AgPdSnS4 [Imma] | hybrid DFT (HSE06) | computed bandgap energy 0.00 eV
CuMnTiS4 [Imma, #74] | DFT (r2SCAN) | atomic volume 17.8 Å^3/atom
thiospinel CuFeRh4S8 | DFT (r2SCAN) | atomic volume 17.1 Å^3/atom
CeAuO [P4/nmm, #129] | DFT (r2SCAN) | Ce local moment 0.79 μB
Ca2MgRh2In3 [Cm] | DFT (r2SCAN) | ε1 at 633 nm -6.3 | imaginary dielectric function ε2(633 nm) 13
Nb5Ir [Cmmm] | DFT (r2SCAN) | ħω_p 5.88 eV | Fermi velocity vF (rms) 5.68 ×10⁵ m/s | bulk resistivity × electron mean free path 8.71 ×10⁻¹⁶ Ω m² | ωp,min 5.59 eV | largest principal plasma frequency 6.35 eV | best-axis ρλ 7.68 ×10⁻¹⁶ Ω m²
MnHC2O3 [P21/c, #14] | DFT (r2SCAN) | Bader volume averaged over Mn sites 10.4 Å3 | Bader volume averaged over H sites 2.0 Å3 | Bader volume averaged over C sites 7.0 Å3 | Bader volume averaged over O sites 15.5 Å3
Rb2NaNpCl6 [P21/c, #14] | r2SCAN+U | barycentre of the filled part of the Cl 3p band referenced to the valence band edge Ev -3.11 eV
HfFeAl [Imma, #74] | DFT (r2SCAN) | absorptive part of the interband relative permittivity at 0.5 eV 48 | absorptive part of the interband relative permittivity at 0.75 eV 44 | absorptive part of the interband relative permittivity at 1 eV 34 | absorptive part of the interband relative permittivity at 1.25 eV 29 | absorptive part of the interband relative permittivity at 1.5 eV 25 | absorptive part of the interband relative permittivity at 2 eV 20
Ce2RhIr3Si4 [P-4m2, #115] | DFT (r2SCAN) | formation energy from the elements -1.13 eV atom⁻¹
FrUSe2 [P63/mmc, #194] | r2SCAN+rVV10 | computed band gap including spin-orbit coupling 0.00 eV
Rb2Ag2GeSe4 [Fddd, #70] | r2SCAN+rVV10 shifted to the HSE06 gap | refractive index na at 589 nm 2.54 | RI at 589 nm (along b) 2.50 | RI at 589 nm (along c) 2.67